compound; symmetry; functional; result
Ca₂Ir₃Ge₅; #72; DFT (r2SCAN); "interband ε2 (3 eV) 12; interband ε2 (5 eV) 11"
CaAlGe; P-6m2; DFT (r2SCAN); "interband ε2 (3 eV) 17; interband ε2 (5 eV) 6.8"
PuGa₂; #191; DFT (r2SCAN); "interband ε2 (3 eV) 15; interband ε2 (5 eV) 11"
HfZr₂NiCu₂Al₃; #38; DFT (r2SCAN); "interband ε2 (3 eV) 13; interband ε2 (5 eV) 9.2"
La4In2C; I41/amd; DFT (r2SCAN); "interband ε2 (3 eV) 11; interband ε2 (5 eV) 7.3"
Ca₄Ag₃Sn; #25; DFT (r2SCAN); "interband ε2 (0.5 eV) 59; interband ε2 (0.75 eV) 38; interband ε2 (1 eV) 32; interband ε2 (1.25 eV) 20; interband ε2 (1.5 eV) 16; interband ε2 (2 eV) 12"
Mg; #166; DFT (r2SCAN); "interband ε2 (0.5 eV) 9.2; interband ε2 (0.75 eV) 131; interband ε2 (1 eV) 121; interband ε2 (1.25 eV) 37; interband ε2 (1.5 eV) 18; interband ε2 (2 eV) 6.2"
Hf₃Ir₂CuAl₃; #189; DFT (r2SCAN); "interband ε2 (0.5 eV) 8.0; interband ε2 (0.75 eV) 23; interband ε2 (1 eV) 36; interband ε2 (1.25 eV) 42; interband ε2 (1.5 eV) 35; interband ε2 (2 eV) 24"
Ba₂SrPt₇B₂; #166; DFT (r2SCAN); "interband ε2 (0.5 eV) 45; interband ε2 (0.75 eV) 41; interband ε2 (1 eV) 46; interband ε2 (1.25 eV) 38; interband ε2 (1.5 eV) 23; interband ε2 (2 eV) 15"
HfRuAl; Cmcm; DFT (r2SCAN); "interband ε2 (0.5 eV) 56; interband ε2 (0.75 eV) 28; interband ε2 (1 eV) 25; interband ε2 (1.25 eV) 17; interband ε2 (1.5 eV) 16; interband ε2 (2 eV) 15"
ZrTiSbAs; P-3m1; DFT (r2SCAN); "interband ε2 (3 eV) 16; interband ε2 (5 eV) 9.2"
BaAg₂In; #194; DFT (r2SCAN); "interband ε2 (3 eV) 4.8; interband ε2 (5 eV) 4.7"